DFT results

| crystal | symmetry | system | functional | remark | largest atomic shift in the host crystal [Å] |
|---|---|---|---|---|---|
| Fe-langasite Ba3Fe3Si2TaO14 | - | neutral Si self-interstitial (Si(i)), supercell of 46 atoms | r²SCAN | not the ground state | 2.201 |
| InGa5AlSb7 | Cm, monoclinic | neutral Al self-interstitial (Al(i)), supercell of 42 atoms | r²SCAN | - | 2.691 |
| K2ZnTe2 | C2/c, monoclinic | neutral K self-interstitial (K(i)), supercell of 30 atoms | r²SCAN | - | 0.472 |
| Mg4Au3Bi | R-3m, rhombohedral | neutral C interstitial defect (C(i)), supercell of 32 atoms | r²SCAN | - | 1.009 |